HSE06 on r2SCAN geometries gives an O atom (bonded to 1 Ga and 2 Zn; to 1 In, 1 Ga and 2 Zn without the defect; 3.58 Å from the defect) at interstitial H (charge -1; as H on metal; nearest metals Zn at 1.7 Å, Zn at 1.8 Å, Ga at 3.0 Å, Ga at 3.0 Å and Zn at 3.2 Å) in InGaZnO4 in the amorphous phase (remark: such values missed their lab check; a learned potential made the glass; usually not the lowest form at this charge; the sign means little, as η is near 1) a nuclear quadrupole coupling constant C_Q of ¹⁷O of -2.53 MHz.